F-substituted O site in an a-HfO$_2$ layer stack contacted by TiN(001) electrodes, 2.0 Å from the outermost atomic plane of the electrode at interface 1, coordinated by 2 Hf and 1 Ti, 8.6×10¹³ cm⁻² by LAK (remark: one site in one model) → Bader electrons gained by the electrode from the defect 0.48, Bader charge on F -0.82 e
H on O's site in a stack of orthorhombic Hf0.5Zr0.5O2 between TiN(111) electrodes, 0.9 Å from the electrode's outer plane at interface 1, at a site bonded to 3 Ti + 1 Zr, 6.3×10¹³ per cm² by DFT-PBEsol (remark: one site in one model) → Bader electrons gained by the electrode from the defect 0.39, Bader charge on H -0.71 e
an O vacancy in a stack of amorphous ZrO2 between TiN(001) electrodes with 5.2 more O per nm², 3.9 Å from the electrode's outer plane at interface 2, in the amorphous ZrO2, at a site bonded to 3 Zr, 8.6×10¹³ per cm² by DFT (r2SCAN) (remark: one site in one model; the defect moves or rebonds away from this site; includes another atom's leaving its site) → Bader electrons gained by the electrode from the defect 0.69, shortest distance across the vacancy, Zr-Zr 3.45 angstrom
Ti on Al's site in a stack of amorphous Al2O3 between Mo(110) electrodes, 2.6 Å from the electrode's outer plane at interface 1, at a site bonded to 4 O, 8.9×10¹³ per cm² by DFT (r2SCAN) (remark: one site in one model) → Bader electrons gained by the electrode from the defect 0.34, distance from the Ti atom to its nearest bonded neighbour, O 1.82 angstrom, Bader charge on Ti 2.04 e